Calculated properties

## clean Si(001) 2×1, reaction GeH3CH3(g) → GeH2CH3* + H* (dissociative adsorption) at the two atoms of one dimer (bare Si and bare Si), 2.36 nm² supercell
HSE06-D3(BJ)//r2SCAN+rVV10 results
remark: not checked against measurements
precursor-state adsorption energy before reaction (negative = bound): -0.73 eV
reaction energy from separated reactants to product: -2.56 eV